DFT results

At the r2SCAN level, a Li interstitial (Liᵢ) in rhombohedral IGZO (R3m) shows a net atomic charge of Li from Bader analysis, defect charge state +1 of 0.88 e.
At the r2SCAN level, a Li-on-Zr substitution (Li_Zr) in polar orthorhombic zirconium oxide shows a net atomic charge of Li from Bader analysis, defect charge state +1 of 0.91 e, a net atomic charge of Li from Bader analysis, defect charge state 0 of 0.91 e, a net atomic charge of Li from Bader analysis, defect charge state -1 of 0.91 e and a net atomic charge of Li from Bader analysis, defect charge state -3 of 0.92 e.
According to r2SCAN+rVV10, a Li interstitial (Liᵢ) in zinc-blende indium monoarsenide (F4̄3m) has a net atomic charge of Li from Bader analysis, defect charge state +1 of 0.88 e.